formula & space group & system & method & result \\
\hline
NiRu & R-3m & on the lattice of NiCu & DFT (r2SCAN) & ρ × λ (directional average) 4.407 10⁻¹⁶ Ω m²; product of resistivity and electron mean free path in the ab plane 4.256 10⁻¹⁶ Ω m²; (ρλ)_c 4.745 10⁻¹⁶ Ω m² \\
TaCo2Al & P4/mmm & - & DFT (r2SCAN) & ρ × λ (directional average) 8.588 10⁻¹⁶ Ω m²; product of resistivity and electron mean free path in the ab plane 8.358 10⁻¹⁶ Ω m²; (ρλ)_c 9.088 10⁻¹⁶ Ω m²; VRH Poisson's ratio 0.292; longitudinal sound speed in the polycrystalline material 5.783 km s⁻¹; speed of sound (shear waves, polycrystal) 3.134 km s⁻¹ \\
WAlN2 & P3m1 & - & DFT-PBEsol & ρ × λ (directional average) 11.83 10⁻¹⁶ Ω m²; product of resistivity and electron mean free path in the ab plane 16.23 10⁻¹⁶ Ω m²; (ρλ)_c 7.671 10⁻¹⁶ Ω m²; VRH Poisson's ratio 0.321; longitudinal sound speed in the polycrystalline material 6.588 km s⁻¹; speed of sound (shear waves, polycrystal) 3.385 km s⁻¹ \\
WMo2Pt & P4/mmm & - & DFT-PBEsol & ρ × λ (directional average) 5.686 10⁻¹⁶ Ω m²; product of resistivity and electron mean free path in the ab plane 5.918 10⁻¹⁶ Ω m²; (ρλ)_c 5.273 10⁻¹⁶ Ω m²; VRH Poisson's ratio 0.309; longitudinal sound speed in the polycrystalline material 5.509 km s⁻¹; speed of sound (shear waves, polycrystal) 2.894 km s⁻¹ \\
MoTaC2 & R3m & - & DFT-PBEsol & ρ × λ (directional average) 9.861 10⁻¹⁶ Ω m²; product of resistivity and electron mean free path in the ab plane 10.52 10⁻¹⁶ Ω m²; (ρλ)_c 8.770 10⁻¹⁶ Ω m²; VRH Poisson's ratio 0.406; longitudinal sound speed in the polycrystalline material 5.708 km s⁻¹; speed of sound (shear waves, polycrystal) 2.275 km s⁻¹ \\
AgCuTi & P3m1 & - & DFT (r2SCAN) & ρ × λ (directional average) 9.280 10⁻¹⁶ Ω m²; product of resistivity and electron mean free path in the ab plane 7.902 10⁻¹⁶ Ω m²; (ρλ)_c 14.25 10⁻¹⁶ Ω m²; VRH Poisson's ratio 0.396; longitudinal sound speed in the polycrystalline material 4.368 km s⁻¹; speed of sound (shear waves, polycrystal) 1.810 km s⁻¹ \\
ZrMoN & P3m1 & - & DFT-PBEsol & ρ × λ (directional average) 14.61 10⁻¹⁶ Ω m²; product of resistivity and electron mean free path in the ab plane 14.58 10⁻¹⁶ Ω m²; (ρλ)_c 14.66 10⁻¹⁶ Ω m²; VRH Poisson's ratio 0.283; longitudinal sound speed in the polycrystalline material 6.827 km s⁻¹; speed of sound (shear waves, polycrystal) 3.758 km s⁻¹ \\
VNbCS & R3m & - & DFT (r2SCAN) & ρ × λ (directional average) 11.49 10⁻¹⁶ Ω m²; product of resistivity and electron mean free path in the ab plane 8.939 10⁻¹⁶ Ω m²; (ρλ)_c 26.84 10⁻¹⁶ Ω m²; VRH Poisson's ratio 0.276; longitudinal sound speed in the polycrystalline material 6.854 km s⁻¹; speed of sound (shear waves, polycrystal) 3.816 km s⁻¹ \\
AuCuSn2 & P-3m1 & - & DFT (r2SCAN) & ρ × λ (directional average) 9.947 10⁻¹⁶ Ω m²; product of resistivity and electron mean free path in the ab plane 9.192 10⁻¹⁶ Ω m²; (ρλ)_c 11.90 10⁻¹⁶ Ω m²; VRH Poisson's ratio 0.340; longitudinal sound speed in the polycrystalline material 3.636 km s⁻¹; speed of sound (shear waves, polycrystal) 1.791 km s⁻¹ \\
Ta3Mo & P4/mmm & - & DFT-PBEsol & ρ × λ (directional average) 4.931 10⁻¹⁶ Ω m²; product of resistivity and electron mean free path in the ab plane 5.086 10⁻¹⁶ Ω m²; (ρλ)_c 4.648 10⁻¹⁶ Ω m²; VRH Poisson's ratio 0.377; longitudinal sound speed in the polycrystalline material 4.407 km s⁻¹; speed of sound (shear waves, polycrystal) 1.957 km s⁻¹ \\
TaSiN2 & P3m1 & - & DFT-PBEsol & ρ × λ (directional average) 11.72 10⁻¹⁶ Ω m²; product of resistivity and electron mean free path in the ab plane 8.756 10⁻¹⁶ Ω m²; (ρλ)_c 36.15 10⁻¹⁶ Ω m²; VRH Poisson's ratio 0.279; longitudinal sound speed in the polycrystalline material 6.941 km s⁻¹; speed of sound (shear waves, polycrystal) 3.841 km s⁻¹ \\
ZrTaSi2 & R-3m & - & DFT (r2SCAN) & ρ × λ (directional average) 13.49 10⁻¹⁶ Ω m²; product of resistivity and electron mean free path in the ab plane 13.50 10⁻¹⁶ Ω m²; (ρλ)_c 13.46 10⁻¹⁶ Ω m²; VRH Poisson's ratio 0.301; longitudinal sound speed in the polycrystalline material 5.466 km s⁻¹; speed of sound (shear waves, polycrystal) 2.915 km s⁻¹ \\
TiAgGa2 & P-6m2 & - & DFT-PBEsol & ρ × λ (directional average) 15.59 10⁻¹⁶ Ω m²; product of resistivity and electron mean free path in the ab plane 12.27 10⁻¹⁶ Ω m²; (ρλ)_c 33.99 10⁻¹⁶ Ω m²; VRH Poisson's ratio 0.284; longitudinal sound speed in the polycrystalline material 4.977 km s⁻¹; speed of sound (shear waves, polycrystal) 2.732 km s⁻¹ \\
Ti2CuAl & P4/mmm & - & DFT-PBEsol & ρ × λ (directional average) 11.81 10⁻¹⁶ Ω m²; product of resistivity and electron mean free path in the ab plane 9.653 10⁻¹⁶ Ω m²; (ρλ)_c 21.33 10⁻¹⁶ Ω m²; VRH Poisson's ratio 0.289; longitudinal sound speed in the polycrystalline material 6.420 km s⁻¹; speed of sound (shear waves, polycrystal) 3.498 km s⁻¹ \\
PdAgSnSb & P3m1 & - & DFT (r2SCAN) & ρ × λ (directional average) 12.05 10⁻¹⁶ Ω m²; product of resistivity and electron mean free path in the ab plane 10.56 10⁻¹⁶ Ω m²; (ρλ)_c 16.80 10⁻¹⁶ Ω m²; VRH Poisson's ratio 0.366; longitudinal sound speed in the polycrystalline material 3.572 km s⁻¹; speed of sound (shear waves, polycrystal) 1.642 km s⁻¹ \\
Ru2Rh & P-3m1 & - & DFT-PBEsol & ρ × λ (directional average) 4.301 10⁻¹⁶ Ω m²; product of resistivity and electron mean free path in the ab plane 3.618 10⁻¹⁶ Ω m²; (ρλ)_c 6.912 10⁻¹⁶ Ω m²; VRH Poisson's ratio 0.240; longitudinal sound speed in the polycrystalline material 6.881 km s⁻¹; speed of sound (shear waves, polycrystal) 4.025 km s⁻¹ \\